First-principles data

Ti-substituted wurtzite GaN (cation-site fraction 12.5%) with compensating cation vacancies (cation-site fraction 4.17%), fully relaxed, single Ga40Ti6N48 SQS; HSE06 hybrid DFT (remark: the same calculation in r2SCAN+rVV10 missed its lab check); ε∞ perpendicular to c: 5.30; ε∞,∥: 5.43
gas-phase protolysis Co(tmeda)Cl2 + HI → Co(tmeda)ClI + HCl, tmeda: tetramethylethylenediamine; ωB97X-D3(BJ); bond length r(Co–Cl) (reactant 1, reacting bond): 2.21 Å; MBO(Co–Cl) for the reacting bond in the first reactant: 0.85; Hirshfeld stockholder charge of the first reactant's cobalt atom: 0.26 e; reacting H-I bond distance in reactant 2: 1.61 Å; MBO(H–I) for the reacting bond in the second reactant: 0.99